P1 Sn1 Ti2 (P6_3/mmc, No. 194) by GGA-PBEsol => formation energy -0.88 eV/atom
As1 Rb1 Se1 Zn2 (I-4m2, No. 119) by GGA-PBE => formation energy -0.45 eV/atom
C2 Ge2 Hf1 Si3 (P3m1, No. 156) by PET-MAD-S 1.6 (machine-learned potential) => formation energy 0.09 eV/atom
cubic perovskite CsZnF3 by GGA-PBEsol => formation energy -2.50 eV/atom
Sb2 Se3 (Pnnm, No. 58) by PBE+D3(BJ) => formation energy -0.23 eV/atom [measured: Sb2 Se3 (Pnma): formation enthalpy -30.5 kcal/mol, or -0.265 eV/atom (298 K, high-temperature calorimetry)]
Rh4CoPb2P (Pbam) by GGA-PBE => formation energy -0.04 eV/atom
GeBiSbS4 (R3m) by rev-vdW-DF2 => formation energy -0.14 eV/atom
Eu2 Se1 Te1 (P4/mmm, No. 123) by PET-OMat-S (machine-learned potential) => formation energy -1.85 eV/atom
Cs1 I6 Na1 Pb2 (P4/mmm, No. 123) by rSCAN (remark: doubtful: it includes the strain energy of another functional's geometry) => formation energy -1.12 eV/atom
C3 N3 Nb1 Si5 (P3m1, No. 156) by GGA-PBE => formation energy 0.00 eV/atom
Cr3 Na1 Ni2 O8 (Cm, No. 8) by PBE+U => formation energy -1.84 eV/atom
C1 Hf5 N4 (R-3m, No. 166) by DFT-LDA => formation energy -2.00 eV/atom
Cs4 Se3 Si3 (Fmm2, No. 42) by GGA-PBEsol => formation energy -0.50 eV/atom
Co2 Ni1 Ti1 (R-3m, No. 166) by GGA-PBE => formation energy -0.31 eV/atom
Ag1 Co1 Cu4 (Cm, No. 8) by GGA-PBE => formation energy 0.19 eV/atom
Pt2PdRuGe2Si2 (Pm) by GGA-PBEsol => formation energy -0.60 eV/atom
Ag1 Cu2 Ni1 (P4/mmm, No. 123) by MACE-MPA-0 (machine-learned potential) => formation energy 0.14 eV/atom
Ge2Ga2Se5 (P-3m1) by DFT-LDA => formation energy -0.36 eV/atom
SrHg2As2 (I4/mmm) by PET-OMat-S (machine-learned potential) => formation energy -0.32 eV/atom
Bi2TiInO6 (Amm2) by AM05 => formation energy -1.66 eV/atom
Ti2SiGeO8 (Imm2) by DFT-LDA (remark: doubtful: it includes the strain energy of another functional's geometry) => formation energy -2.97 eV/atom
WMo3N2 (C2/m) by GGA-PBEsol (remark: doubtful: it includes the strain energy of another functional's geometry) => formation energy -0.39 eV/atom
Zn4SSeTe2 (Amm2) by r²SCAN (remark: doubtful: it includes the strain energy of another functional's geometry) => formation energy -0.69 eV/atom
Ag3 As1 Se4 (I-42m, No. 121) by GGA-PBE => formation energy -0.07 eV/atom
C1 Cu1 N1 Se1 (R3m, No. 160) by r²SCAN (remark: doubtful: it includes the strain energy of another functional's geometry) => formation energy 0.24 eV/atom
Co3 Fe1 Mn1 Ni3 (P-4m2, No. 115) by r²SCAN+rVV10 (remark: doubtful: it includes the strain energy of another functional's geometry) => formation energy -0.09 eV/atom
Mn1 Sn1 Ti2 (Fm-3m, No. 225) by TPSS (remark: doubtful) => formation energy -0.15 eV/atom
Hf3Ta2Al3 (P63/mcm) by MACE-MPA-0 (machine-learned potential) => formation energy -0.32 eV/atom
Cd5 Te8 Zn3 (Cm, No. 8) by PET-OMAD-S (machine-learned potential) => formation energy -0.38 eV/atom
Ca2 Fe1 Nb1 O6 (P4/mmm, No. 123) by WC (remark: doubtful: it includes the strain energy of another functional's geometry) => formation energy -2.53 eV/atom
NaBiTi2O6 (P4mm) by PW91 (remark: doubtful: it includes the strain energy of another functional's geometry) => formation energy -2.46 eV/atom
C1 Nb2 Si1 (R-3m, No. 166) by PET-OMat-S (machine-learned potential) => formation energy -0.41 eV/atom